ωB97M-V//PBE0-D3(BJ) gives the gas-phase reaction AlH2(MeCp) → AlH3 + cyclo[C(CH2)CHCHCHCH] (remark: this method missed its lab check on main-group barriers; the saddle lies below the separated products; a bond opens before this saddle, over an unknown barrier) a transition-state enthalpy relative to reactants at 298 K, one step of 199.6 kJ mol⁻¹.
rev-vdW-DF2 predicts that SiH3(NMe2) adsorbed on bare Mo(110) (coverage 0.89 per nm², intact) (remark: the same calculation in r2SCAN+rVV10 missed its lab check; at best metastable, as a reacted form is lower in r2SCAN+rVV10) has a binding energy to the surface (negative if bound) of -3.00 eV.
RPBE//rev-vdW-DF2 predicts that the reaction CH3CN* + O* → CH2CN* + OH* on Cu(111) (remark: a lower minimum lies just before the saddle) has an activation barrier from reactants adsorbed at infinite separation of 0.40 eV.
r2SCAN+rVV10 predicts that a free-standing (001) slab of monoclinic (P21/c) HfO<sub>2</sub> with 6 cation layers (with 4 H2O taken up on each face per 26 Å² cell) (remark: not checked against measurements) has a ⟨M–O⟩ bond length of 2-coordinated surface O atoms of 2.03 Å, an average Bader charge on surface O atoms bonded to 2 cations of -1.28 e, a ⟨M–O⟩ bond length of 3-coordinated surface O atoms of 2.09 Å, an average Bader charge on surface O atoms bonded to 3 cations of -1.31 e, an average M–OH bond length for surface OH coordinated to 2 cations of 2.17 Å and an average Bader charge per surface OH group with 2 cation neighbors of -0.69 e.